Simulation summary

SmCo2Al3 [P6/mmm], +0.5% biaxial strain in the (0001) plane; DFT (PBEsol) (remark: doubtful); density of states within about 0.2 eV of the Fermi level: 2.185 states/eV per atom; spin polarisation near the Fermi level: 68.24 %
SnSTe, sheet, lattice fixed to that of MoSTe; DFT (PBE); density of states within about 0.2 eV of the Fermi level: 0.897 states/eV per atom
CoNi2Cu [P4mm, tetragonal], -2% biaxial strain parallel to (001); DFT (PBE); density of states within about 0.2 eV of the Fermi level: 1.123 states/eV per atom; mean Fermi velocity: 2.579 10⁵ m/s; spin polarisation near the Fermi level: -63.17 %; largest spin moment on one atom: 1.693 μB; energy relative to the unstrained cell: 6.817 meV/atom; mean in-plane stress, positive in tension: -5.033 GPa
TaVWC2 [R3m, rhombohedral], lattice fixed to that of HfVWC2; RPBE; density of states within about 0.2 eV of the Fermi level: 0.662 states/eV per atom
hexagonal close-packed copper, under an applied pressure of 9 GPa; DFT-LDA; density of states within about 0.2 eV of the Fermi level: 0.301 states/eV per atom; mean Fermi velocity: 10.47 10⁵ m/s
Mg2Pb [Fm-3m], +1.5% uniaxial strain along [001]; DFT (PBE); density of states within about 0.2 eV of the Fermi level: 0.107 states/eV per atom; energy relative to the unstrained cell: 0.885 meV/atom; uniaxial stress, positive in tension: 0.664 GPa
PbCr2GeO6 [P4mm, tetragonal]; rev-vdW-DF2; density of states within about 0.2 eV of the Fermi level: 0.408 states/eV per atom; spin polarisation near the Fermi level: 100 %; largest spin moment on one atom: 2.107 μB
Ba2TiTaO6 [P4/mmm]; revPBE; density of states within about 0.2 eV of the Fermi level: 0.248 states/eV per atom
WVS2Se2 [P3m1], on the lattice of WMoS2Se2; DFT (PBE); density of states within about 0.2 eV of the Fermi level: 0.235 states/eV per atom; spin polarisation near the Fermi level: -39.91 %; largest spin moment on one atom: 1.026 μB
L11 NiCu, uniaxial strain ∥ [0001]: +3%, transverse dimensions constant; DFT (PBEsol) (remark: doubtful); density of states within about 0.2 eV of the Fermi level: 0.853 states/eV per atom; spin polarisation near the Fermi level: -19.22 %
TaMoSe4 [P-6m2, hexagonal], -1.2% biaxial strain parallel to (0001); rev-vdW-DF2; density of states within about 0.2 eV of the Fermi level: 0.442 states/eV per atom; energy relative to the unstrained cell: 4.236 meV/atom; mean in-plane stress, positive in tension: -2.581 GPa
TaNbC2 [C2/m, monoclinic]; DFT (PBE); density of states within about 0.2 eV of the Fermi level: 0.357 states/eV per atom